Formula  Symmetry  Functional  Result
TlCdPuBr₆  P-31c, #163  r2SCAN+U  average net Bader charge per Tl atom 0.75 e; average net Bader charge per Cd atom 1.11 e; average net Bader charge per Pu atom 1.96 e; average net Bader charge per Br atom -0.64 e
Pb₃MnBr₆Cl₂  C2/m, #12  r2SCAN+U+rVV10  average net Bader charge per Pb atom 1.26 e; average net Bader charge per Mn atom 1.36 e; average net Bader charge per Br atom -0.63 e; average net Bader charge per Cl atom -0.68 e
Sc₃Zr  Imm2, #44  r²SCAN  average net Bader charge per Sc atom 0.83 e; average net Bader charge per Zr atom -2.49 e
Hf3PtC  Cmcm  r²SCAN  average net Bader charge per Hf atom 1.57 e; average net Bader charge per Pt atom -2.44 e; average net Bader charge per C atom -2.28 e